crystal, case, method, result
"bixbyite-type Y2O3(111), hydroxylated, with a bridging OH density of 3.1 nm⁻²", "reaction O-H* + O-Y(MeCp)2* → (O)2Y(MeCp)* + MeCpH (later ligand exchange; following O-H* + Y(MeCp)3 → O-Y(MeCp)2* + MeCpH; the grafted Y is bonded to one O and one OH of the surface), 1.94 nm² cell", r²SCAN+rVV10, "H-C distance at the transition state (a bond that the reaction forms) 1.23 Å; O-H distance at the transition state (a bond that the reaction breaks) 1.56 Å; Y-C distance at the transition state (a bond that the reaction breaks, shortest of 5) 2.87 Å; Y-C distance at the transition state (a bond that the reaction breaks, longest of 5) 3.02 Å; lower bound on the transition state's imaginary frequency 433 cm-1"
"GaN(10-10), with one NH2 on each top Ga and one H on each top N", "reaction N-H* + InMe3 → N-InMe2* + CH4 (first ligand exchange), 0.99 nm² cell", r²SCAN+rVV10, H-C distance at the transition state (a bond that the reaction forms) 1.55 Å; In-N distance at the transition state (a bond that the reaction forms) 2.28 Å; N-H distance at the transition state (a bond that the reaction breaks) 1.21 Å; In-C distance at the transition state (a bond that the reaction breaks) 2.65 Å; lower bound on the transition state's imaginary frequency 1047 cm-1
α-cristobalite SiO2(101) with 4.9 single silanols per nm², "reaction O-H* + O-AlMe2* → (O)2AlMe* + CH4 (later ligand exchange; following O-H* + AlMe3 → O-AlMe2* + CH4; the grafted Al is bonded to one O and one OH of the surface), 1.63 nm² cell", r²SCAN+rVV10, H-C distance at the transition state (a bond that the reaction forms) 1.54 Å; Al-O distance at the transition state (a bond that the reaction forms) 1.90 Å; O-H distance at the transition state (a bond that the reaction breaks) 1.15 Å; Al-C distance at the transition state (a bond that the reaction breaks) 2.06 Å; lower bound on the transition state's imaginary frequency 1015 cm-1